crystal	system	method	remark	result
gaseous GeMeF3	name: trifluoro(methyl)germane	ωB97X-D3(BJ)	-	Hirshfeld charge on the Ge atom 0.65 e; Hirshfeld charge on the methyl ligand 0.03 e; Hirshfeld charge on each F atom -0.23 e
gas-phase ion-pair formation e⁻ + Mn(allyl) → Mn⁺ + allyl⁻ + e⁻	-	B2GP-PLYP-D3(BJ)//ωB97X-D3(BJ)	not checked against measurements	thermochemical threshold energy at 0 K 7.86 eV